DFT results

C14H10N2O2 (space group P-1) by r2SCAN+rVV10 → volume 9 Å³/atom